According to r2SCAN+rVV10, the reaction SiH3Cl(g) → SiH2Cl* + H* (dissociative adsorption; SiH2Cl goes to the Si rest atom and H to the Si adatom) at an adatom and the nearest rest atom (bare Si and bare Si) on clean Si(111)-2×2 with adatoms (1.54 nm² supercell) (remark: not checked against measurements) has an E_ads before reaction (negative = bound) of -0.36 eV and a reaction energy relative to the separated reactants of -2.00 eV.